Na4H3I (space group Pm-3m) / PBE / CBM effective mass 0.51 m_0
RbN<sub>2</sub> (space group I4/mmm) / MACE-MPA-0 (machine-learned potential) / formation energy from the elements -0.2 eV atom⁻¹
AlB2-type MgB<sub>2</sub> (space group P6/mmm) / PBEsol / in-plane ρλ product 8.394 10⁻¹⁶ Ω m² / ρ × λ parallel to the c axis 10.34 10⁻¹⁶ Ω m²
3R-ScCuO<sub>2</sub> / PBEsol / Voigt–Reuss–Hill shear modulus 46.27 GPa / Young's modulus (Voigt–Reuss–Hill average) 125.8 GPa / C11 217.6 GPa / C12 72.16 GPa / C13 108.8 GPa